Calculated properties

Within RPBE on r2SCAN geometries, Zn$_{Re}$ in Re [P6$_{3}$/mmc, no. 194] (remark: not checked against measurements) is found to have an E$_{sol}$(Zn) vs. bulk Zn of 0.81 eV.
Within DD-PBE0 on HSE06 geometries, Pt$_{Ga}$ in α-GaN (charge +2, spin 1/2, about Cs symmetry, nucleus: Ga with 4 N at 1.92 to 2.01 Å, 3.21 Å from the atom with the most spin, mean of 4 alike) is found to have an e²qQ/h for ⁶⁹Ga of 25.9 MHz and a Voronoi atomic spin population ρ of -0.001 electrons.
Within r2SCAN on HSE06 geometries, the (C$_{O}$ + Mg$_{Hf}$) complex in baddeleyite-type HfO$_{2}$ (charge -1, spin 1/2, on the O site with 3 Hf at a mean 2.08 Å, about C1 symmetry, nucleus: O with 4 Hf at 2.15 to 2.22 Å, 2.65 Å from the atom with the most spin) (remark: this charge is never the stable one) is found to have a Voronoi atomic spin population ρ of 0.033 electrons.
the elementary step MoCl$_{4}$* → MoCl$_{3}$* + Cl* on tetragonal MoSi$_{2}$(112) (Si termination) with CH$_{3}$ pre-adsorbed at 6.5 per nm² (1.24 nm² cell) was studied in harmonic transition-state theory on r2SCAN+rVV10//rev-vdW-DF2 (remark: the same calculation in rev-vdW-DF2 missed its lab check on clean surfaces' barriers; the layer has a lower arrangement that the search missed; the surface itself rearranges; the layer rearranges into a higher form than its reference, and a lower one may exist; may include a further rebuilding of the surface; may be too fast, as any rise to the separated fragments isn't counted), where its log10(reaction probability per collision from the gas) at 300 °C, site blocking by the layer ignored equals -5.0.
Within DD-r2SCAN, Ti$_{Zn}$ in zinc-blende ZnSe [F$\bar{4}$3m, no. 216] (in its lowest form at each charge) (remark: not checked against measurements) is found to have a one third of the trace of the isotropic elastic dipole tensor, Tr(P)/3, in the +2 charge state with the Fermi energy at the valence-band edge (positive if the defect expands the lattice) of 6.0 eV.
Within PBEsol ΔSCF on r2SCAN+rVV10 geometries, a surface Co atom (bonded to 9 Co, and to Cl of the adsorbate; 0.1 Å above the adsorbate-free surface's top heavy atom; one of 5 alike) beside the adsorbed product of the step AlCl3 → AlCl2* + Cl* on pristine Co(0001) (coverage 1.19 per nm²) (remark: its lab check passed, but had no case like this; its calibration, in a metal, may not carry over; the product may have lower forms; about the mean of a spin-split line) is found to have an E$_{B}$(Co 2p3/2) (E$_{F}$ = 0, calibrated to one experimental line) of 778.12 eV.
Within RPBE, a 6-atom Re cluster on bare TaC(100) (unreacted with the surface) (remark: the same calculation in r2SCAN+rVV10 missed its lab check) is found to have an energy of the non-flat (heaped or upright) geometry referenced to the flat-lying geometry of 0.01 eV.
Within rev-vdW-DF2//r2SCAN+rVV10, the ligand transfer F* + B(CH3)3 → CH3* + BF(CH3)2, which hands CH3 to a top Al atom (originally bonded to 4 F and 2 O) on amorphous AlOF (1.39 nm² cell) (remark: not checked against measurements; includes a rearrangement after desorption; one site of one small amorphous model; the starting site has a lower form) is found to have an E$_{des}$(product) of -0.29 eV.
Within HSE06+D3(BJ), an extra hydrogen atom in an interstitial position near the boundary between SiO$_{2}$ (amorphous) and MoS$_{2}$ (monolayer) (5.1 Å into the amorphous SiO2 from interface 2, bonded to 1 O at charge +1, bonded to 1 Si at charge -1) (remark: one site in one model; a metastable level; its depth differs with its charge; this method missed its lab check) is found to have an ε(0/-1) − E$_{VBM}$ (monolayer MoS$_{2}$) of 1.34 eV, a (0/-1) thermodynamic charge transition level referenced to the conduction-band minimum of monolayer MoS$_{2}$, positive downward of 0.78 eV, a (0/-1) charge transition level above the VBM of amorphous SiO$_{2}$ of 4.09 eV and a (0/-1) charge transition level below the CBM of amorphous SiO$_{2}$ of 3.38 eV.
The (F$_{O}$ + Sr$_{Zr}$) complex in baddeleyite (ZrO$_{2}$) (charge 0, spin 1/2, on the O site with 3 Zr at a mean 2.09 Å, about C1 symmetry, nucleus: F with 2 Zr at 2.09 to 2.23 Å and 1 Sr at 2.30 Å, part of the defect, 3.1 Å from the atom with the most spin) was studied in PBEsol on HSE06 geometries (remark: this charge is never the stable one), where its Voronoi atomic spin population ρ equals 0.000 electrons.
Ca:ZrO$_{2}$ in the antipolar Pbca phase, 6.25 cation% Ca, with compensating V_O on 3.12% of O sites (clamped to the polar phase's (111) plane at -2% biaxial strain, in its own lowest orientation, one quasi-random Zr30Ca2O62 cell) was studied in DFT-PBEsol (remark: not checked against measurements), where its shortest pseudocubic lattice parameter equals 5.017 Å, its pseudocubic lattice parameter b$_{pc}$, with a$_{pc}$ ≤ b$_{pc}$ ≤ c$_{pc}$ equals 5.096 Å and its longest pseudocubic lattice constant equals 5.211 Å.
Within vdW-DF2, OH on Cl-precovered Cu(100) c(2×2) (0.5 ML Cl, fourfold hollow sites) (coverage 0.99 per nm², intact) is found to have a d$_{min}$(O_ads-Cu_surf) of 2.14 Å.
Within DFT-r2SCAN, a Zn atom (bonded to 4 O; 2.77 Å from the defect) at interstitial H (charge +1; as a hydroxyl; nearest metals Ga at 2.4 Å, Zn at 2.5 Å, Zn at 2.6 Å, Zn at 2.8 Å and Ga at 2.9 Å) in amorphous oxide of Ga and Zn in the atomic ratio 1:2 (remark: not checked against measurements; a learned potential made the glass; includes a lasting rearrangement of the glass; without the cell's charged background, about 0.2 eV higher per unit of positive charge; with the core hole its sign may differ) is found to have an initial-state Zn 1s core-level binding energy shift relative to the Zn average in the defect-free film of -0.14 eV and an initial-state chemical shift of the Zn 1s XPS binding energy from the same atom's defect-free value of -0.04 eV.
Within r2SCAN ΔSCF on r2SCAN+rVV10 geometries, an F atom (bonded to Mo; one of 6 alike) of intact adsorbed MoF6 on amorphous SiO2 with 2.1 OSiMe3 and 2.1 OH per nm² (coverage 0.69 per nm²) (remark: not checked against measurements; one small patch, and a learned potential made the glass; the surface is metastable, as it has a lower form; at best metastable, as a reacted form is lower) is found to have a F 1s CLS in the initial-state approximation, relative to F bonded to Mo in isolated MoF$_{6}$ molecules of -1.11 eV.
Within DFT-HSE06, Mg on Si's site next to Ti on Si's site in β-Si3N4 [P63/m] (charge -1, spin 1/2, about C1 symmetry) is found to have a total spin-up minus spin-down population of the Mg atoms of 0.00 electrons, a total spin-up minus spin-down population of the N atoms of 0.99 electrons, a total spin-up minus spin-down population of the Si atoms of 0.01 electrons and a total spin-up minus spin-down population of the Ti atoms of 0.00 electrons.
Within transition-state theory with Eckart tunneling on r2SCAN-D4//ωB97X-D3(BJ), the homogeneous gas-phase protolytic reaction between TiI4 and HBr producing TiBrI3 and HI (remark: the same calculation in ωB97M-V missed its lab check on rates) is found to have a log10 of the high-pressure-limit rate constant (cm³ molecule⁻¹ s⁻¹) at 100 °C of -18.2, a log10 of the high-pressure-limit rate constant (cm³ molecule⁻¹ s⁻¹) at 200 °C of -16.9, a log10 of the high-pressure-limit rate constant (cm³ molecule⁻¹ s⁻¹) at 300 °C of -16.0 and a log10 of the high-pressure-limit rate constant (cm³ molecule⁻¹ s⁻¹) at 400 °C of -15.3.